Simulation summary

Q: What does DFT (PBEsol) give for GaFe [P6/mmm]?
A: The lowest optical phonon at the zone centre (negative if imaginary) is 107.9 cm⁻¹.

Q: What does rVV10 give for SnSi2Ge3 [Cm] (+2% isotropic strain within the (001) plane)?
A: The energy relative to the unstrained cell is 7.170 meV/atom and the mean in-plane stress, positive in tension is 2.190 GPa.

Task: estimate the PET-OMAD-S (machine-learned potential) result for Ta2ZrSi2 [P4/mbm].
Answer: volume 16.3 Å³/atom

Q: What does MACE-MPA-0 (machine-learned potential) give for ordered Ge0.625Si0.375 [R3m]?
A: The energy of formation is 0.02 eV/atom.

Task: estimate the DFT (r2SCAN) result for MgSr4O5 [I4/mmm] (remark: without LO-TO splitting).
Answer: top optical phonon 625 cm-1

Q: What does RPA@r2SCAN give for D019 Ir3W?
A: The energy of formation is -0.35 eV/atom.

Task: estimate the DFT (r2SCAN) result for Cu2Zn4AlSi [P-6m2] (on the lattice of Pt2Zn4AlSi).
Answer: mean distance to the nearest neighbour 2.519 Å and mean distance from the Cu site to its 11 nearest neighbours 2.657 Å

Q: What does hybrid DFT (HSE06) give for MoCo2NiAl2 [I4mm] (remark: doubtful: it relaxed to a cell whose proportions differ from the given one's by over 8%)?
A: The net moment is 0.61 μB/atom.

Task: estimate the hybrid DFT (HSE06) result for ordered GaP0.5Sb0.5 [Cm].
Answer: calculated band gap 0.57 eV

Task: estimate the PBEsol0+SOC result for fergusonite NbLuO4 (+2% isotropic strain within the (001) plane).
Answer: calculated smallest direct gap 6.174 eV, energy relative to the unstrained cell 6.569 meV/atom and mean in-plane stress, positive in tension 4.227 GPa

Q: What does DFT (r2SCAN) give for ordered Sc0.4In0.4Al0.2N [R-3m]?
A: The energy of formation is -1.08 eV/atom.

Task: estimate the vdW-DF2 result for Y3LaSb2Se2 [Pm] (-1.5% isotropic strain within the (100) plane).
Answer: calculated band gap 0.00 eV

Q: What does HSE12 give for Zn2HfMg [Fm-3m] (cell parameters taken from MgTiZn2)?
A: The calculated band gap is 0.00 eV.

Task: estimate the MACE-MPA-0 (machine-learned potential) result for Co3Sc2LuC6 [C2].
Answer: energy of formation -0.39 eV/atom

Task: estimate the optPBE-vdW result for AlMn [Pm-3m] (-0.8% isotropic strain within the (110) plane) (remark: doubtful).
Answer: energy relative to the unstrained cell 1.340 meV/atom

Q: What does DFT (PBEsol) give for PbCs2Cl5Br [I4mm]?
A: The volume is 32.3 Å³/atom.

Task: estimate the DFT (PBEsol) result for Y3AlO [Pm-3m].
Answer: Drude plasma energy (mean over directions) 4.059 eV, resistivity times mean free path, ρλ (mean over directions) 14.54 10⁻¹⁶ Ω m², Poisson's ratio (Hill average) 0.245, longitudinal speed of sound in a polycrystal 5.748 km/s, transverse speed of sound in a polycrystal 3.339 km/s and elastic Debye temperature 403.5 K

Q: What does rVV10 give for ordered TiS1.5Te0.5 [P3m1] (remark: without LO-TO splitting)?
A: The top optical phonon is 353 cm-1.

Q: What does DFT (r2SCAN) give for ordered In0.25Ga0.5Al0.25P [R3m]?
A: The lowest optical phonon at the zone centre (negative if imaginary) is 56.69 cm⁻¹, the mean lattice thermal conductivity at 300 K is 33.92 W/(m K), the lattice thermal conductivity across the c axis at 300 K is 40.23 W/(m K) and the mean lattice thermal conductivity at 300 K with a single isotope of each element is 34.81 W/(m K).

Task: estimate the OFR2 result for TaCaBa2S6 [C2/m].
Answer: density of states within about 0.2 eV of the Fermi level 0.726 states/eV per atom

Q: What does rSCAN give for Al2GaP3 [Imm2] (pressure: 8 GPa)?
A: The calculated band gap is 1.77 eV.

Task: estimate the DFT (PBEsol) result for Nb3LiO8 [Cm] (pressure: 4 GPa) (remark: without LO-TO splitting).
Answer: top optical phonon 966 cm-1

Task: estimate the hybrid DFT (HSE06) result for AlScCO [R-3m].
Answer: calculated smallest direct gap 2.416 eV

Q: What does optB88-vdW give for GaAuTe2 [I-42d]?
A: The energy of formation is -0.23 eV/atom.